{"formula": "TiSiC₂", "sg": "P3m1, #156", "xc": "PBE+D2", "remark": "doubtful", "average electron effective mass [m₀]": 0.31}
{"formula": "MgCdTe2", "sg": "R3m", "xc": "GGA-PBE", "average electron effective mass [m₀]": 0.12}
{"formula": "cubic barium metastannate", "observed": "BaSnO3 (Pm-3m): electron mass 0.35 m_e (film, 9e+19 carriers per cm³, La-doped, heteroepitaxial on SrTiO3, IR spectroscopy)", "xc": "AM05", "remark": "doubtful: the gap is so narrow that the bands may be inverted", "average electron effective mass [m₀]": 0.10}
{"formula": "PbHfO₂S", "sg": "P4/mmm, #123", "case": "pressure: 15 GPa", "xc": "optB88-vdW", "average electron effective mass [m₀]": 0.16}
{"formula": "SnSi₅C₆", "sg": "C2, #5", "case": "+2.4% biaxial strain parallel to (100)", "xc": "GGA-PBEsol", "average electron effective mass [m₀]": 0.29}
{"formula": "RbAgIn2Br8", "sg": "P-1", "case": "at 4 GPa", "xc": "GLLB-SC", "average electron effective mass [m₀]": 0.40}
{"formula": "RbPbI₂Br", "sg": "P4/mmm, #123", "case": "pressure: 2 GPa", "xc": "SCAN", "average electron effective mass [m₀]": 0.14}
{"formula": "27R-SiC", "sg": "R3m", "case": "+1.6% uniaxial strain along [11-20], other dimensions held", "observed": "unstrained SiC (alpha, wurtzite, P63mc): electron mass 0.6 m_e (300 K)", "xc": "GFN1-xTB (tight binding)", "average electron effective mass [m₀]": 0.58}
{"formula": "cubic perovskite lead hafnium oxide", "case": "pressure: 4 GPa", "xc": "GGA-PBEsol", "average electron effective mass [m₀]": 0.26}
{"formula": "Al₂SeS", "case": "free-standing 2D crystal, biaxial strain ε_∥ = -1%", "xc": "r2SCAN meta-GGA", "remark": "doubtful", "average electron effective mass [m₀]": 0.55}
{"formula": "Sb₄Se₃Te₃", "case": "free-standing 2D crystal, biaxial strain ε_∥ = -1.5%", "xc": "GGA-PBE", "average electron effective mass [m₀]": 0.12}
{"formula": "Sc3In2N5", "sg": "R-3m", "xc": "vdW-DF-C09", "average electron effective mass [m₀]": 0.37}
{"formula": "GeSnS₂Se₂", "case": "free-standing 2D crystal, biaxial strain ε_∥ = +1.2%", "xc": "PBE+D3(BJ)", "average electron effective mass [m₀]": 0.33}
{"formula": "NaLiTaNbO₆", "sg": "R3, #146", "xc": "PW91", "average electron effective mass [m₀]": 1.03}
{"formula": "magnesium titanium trioxide", "sg": "R3m, #160", "xc": "PBEsol+U", "average electron effective mass [m₀]": 0.42}
{"formula": "GeSi₂N₄", "sg": "Pm, #6", "case": "-1% biaxial strain parallel to (100)", "xc": "GFN1-xTB (tight binding)", "average electron effective mass [m₀]": 0.87}
{"formula": "In₆P₅As", "sg": "R3, #146", "xc": "GGA-PBE", "average electron effective mass [m₀]": 0.03}
{"formula": "PbSe", "case": "sheet, -1.2% biaxial strain in its plane", "xc": "r2SCAN meta-GGA", "average electron effective mass [m₀]": 0.13}
{"formula": "PbPN₃", "sg": "Amm2, #38", "xc": "GGA-PBE", "average electron effective mass [m₀]": 0.27}
{"formula": "Ga₃AlAs₄", "sg": "P3m1, #156", "case": "pressure: 4 GPa", "xc": "DFT-LDA", "average electron effective mass [m₀]": 0.10}
{"formula": "lead zirconate titanate 50/50", "sg": "Pmm2, #25", "case": "+1.6% equibiaxial strain in (001), other strain components zero", "xc": "GGA-PBEsol", "remark": "doubtful", "average electron effective mass [m₀]": 1.05}
{"formula": "ScGa₂AlO₆", "sg": "R3, #146", "xc": "GGA-PBE", "average electron effective mass [m₀]": 0.36}
{"formula": "CuP2SbSe6", "sg": "P-31c", "case": "+0.8% biaxial strain in the (11-20) plane", "xc": "GLLB-SC", "average electron effective mass [m₀]": 0.19}
{"formula": "nickel orthogermanate", "sg": "Fd3̄m, #227", "xc": "r2SCAN meta-GGA", "remark": "doubtful", "average electron effective mass [m₀]": 0.95}
{"formula": "cubic BaTiO3", "sg": "Pm-3m", "case": "-3% biaxial strain in the (110) plane", "observed": "unstrained BaTiO3 (P4mm): electron mass 6.5 m_e", "xc": "GLLB-SC", "average electron effective mass [m₀]": 0.70}
{"formula": "LuAlO3", "sg": "P63/mmc", "xc": "GGA-PBEsol", "average electron effective mass [m₀]": 0.36}
{"formula": "SnZnO₂", "sg": "P2₁/m, #11", "xc": "DFT-LDA", "average electron effective mass [m₀]": 0.39}
{"formula": "Cd5Se2Te3", "sg": "Cm", "xc": "r2SCAN meta-GGA", "average electron effective mass [m₀]": 0.09}
{"formula": "Bi₂Se₂Te", "case": "free-standing 2D crystal", "xc": "DFT-LDA", "average electron effective mass [m₀]": 0.09}
{"formula": "Pb₂HfTiO₆", "sg": "Pmm2, #25", "case": "+1.6% biaxial strain parallel to (001)", "xc": "PBE+U", "average electron effective mass [m₀]": 0.32}
{"formula": "Zn₂SeTe", "sg": "Pm, #6", "case": "-2.25% equibiaxial strain in (001), other strain components zero", "xc": "GGA-PBE", "average electron effective mass [m₀]": 0.10}
{"formula": "Y2O3", "sg": "R-3c", "case": "-2.4% biaxial strain in the (11-20) plane, other dimensions held", "xc": "WC", "average electron effective mass [m₀]": 0.51}